1. Pb2BeSSe2 (I4mm): r²SCAN crystallographic density Dx 6.785 g/cm^3, mean distance to the closest neighbouring atom 2.411 Å, lattice constant a 4.185 Å, unit-cell edge length c 17.14 Å, avg. NN distance at the Be site (6 neighbors) 2.688 Å
2. Zr6PtSe2 (P-62m): r²SCAN crystallographic density Dx 8.229 g/cm^3, mean distance to the closest neighbouring atom 2.796 Å, lattice constant a 7.524 Å, unit-cell edge length c 3.705 Å, avg. NN distance at the Pt site (6 neighbors) 2.678 Å
3. Pb7Se6Te (R3m, no. 160): r²SCAN crystallographic density Dx 6.219 g/cm^3, mean distance to the closest neighbouring atom 2.872 Å, lattice constant a 4.217 Å, unit-cell edge length c 106.7 Å, avg. NN distance at the Pb site (4 neighbors) 3.044 Å
4. MoAgPt (Cmmm): r²SCAN crystallographic density Dx 13.95 g/cm^3, mean distance to the closest neighbouring atom 2.755 Å, lattice constant a 3.941 Å, cell length b 12.32 Å, unit-cell edge length c 3.910 Å, avg. NN distance at the Ag site (12 neighbors) 2.835 Å
5. Al7N3Sb2As2 (P1, no. 1): r²SCAN crystallographic density Dx 4.236 g/cm^3, mean distance to the closest neighbouring atom 2.137 Å, lattice constant a 6.322 Å, cell length b 6.360 Å, unit-cell edge length c 6.362 Å, d_avg (Al site to first-shell neighbours) 2.101 Å
6. Al2PoTe2 (Imm2): HSE06 crystallographic density Dx 5.156 g/cm^3, mean distance to the closest neighbouring atom 2.647 Å, lattice constant a 4.201 Å, cell length b 12.86 Å, unit-cell edge length c 6.176 Å, avg. NN distance at the Po site (2 neighbors) 2.635 Å
7. Sn5Pb2Si3 (Imm2): r²SCAN crystallographic density Dx 5.814 g/cm^3, mean distance to the closest neighbouring atom 2.687 Å, lattice constant a 4.359 Å, cell length b 4.445 Å, unit-cell edge length c 32.20 Å, avg. NN distance at the Pb site (4 neighbors) 2.921 Å
8. Sc6MgZnN2 (R32): r²SCAN crystallographic density Dx 3.634 g/cm^3, mean distance to the closest neighbouring atom 2.391 Å, lattice constant a 6.300 Å, unit-cell edge length c 15.45 Å, avg. NN distance at the Mg site (3 neighbors) 3.052 Å